Formula & Case & Functional & Remark & Result \\
\hline
α-In2Se3-type Al2SeTe2 QL, atomic order Se-Al-Te-Al-Te (bottom first) & reversed form (fourfold metal above) on the polar form's lattice, polar form being the one with its fourfold metal below & r2SCAN+rVV10 & not checked against measurements & valence band maximum at the Γ point with respect to the top-surface vacuum level -4.345 eV; conduction band minimum (CBM) relative to the top-side vacuum level, at 0.96 of the way from Γ to M -3.094 eV \\
short-circuited TiN(111)/HfO2(001)/TiN(111) capacitor with a polar Pca2_1 film and Ti-terminated electrodes & 8 cation planes thick, rock-salt TiN strained to fit the film, abrupt single-domain model, polarization counted from cubic fluorite, with 1 O added for each outermost cation at its top interface, polarized away from the top interface & RPBE on r2SCAN+rVV10 geometries & not checked against measurements; includes any change in the interface's reconstruction & uncorrected oxygen incorporation energy at the stoichiometric interface with respect to O2 at 0 K -4.23 eV per O added \\